## two-H O-vacancy complex in a-InGaZnO₄ cooled at 3×10¹² K s⁻¹
HISS results
remark: a learned potential made the glass; not checked against measurements; in r2SCAN it would probably ionise first at some sites
H₂ formation barrier standard deviation over sites (lowest single hop from two metal-bound H, defect charge 0): 0.39 eV